Simulation summary

Crystal & Space group & System & Theory & Remark & Result \\
\hline
WFe2AuN & P4/mmm, tetragonal & - & PBEsol & not the ground state & calculated density 13.76 g/cm^3; average nearest-neighbour interatomic distance 2.123 Å; lattice constant a 3.900 Å; c 4.017 Å; mean distance d_avg of the 2 nearest atoms from the W site 2.009 Å \\
Hf3Pb & Cmcm, orthorhombic & - & r2SCAN & - & calculated density 14.04 g/cm^3; average nearest-neighbour interatomic distance 3.044 Å; lattice constant a 6.170 Å; b lattice parameter 11.11 Å; c 5.127 Å; mean distance d_avg of the 12 nearest atoms from the Pb site 3.152 Å \\
Al2TaC2 & C2/m, monoclinic & Immm atomic arrangement & r2SCAN & - & calculated density 7.253 g/cm^3; average nearest-neighbour interatomic distance 2.054 Å \\
TiNb3Co7Ni & R3m, rhombohedral & - & PBEsol & - & calculated density 9.123 g/cm^3; average nearest-neighbour interatomic distance 2.449 Å; lattice constant a 4.688 Å; c 22.89 Å; mean distance d_avg of the 6 nearest atoms from the Ni site 2.347 Å \\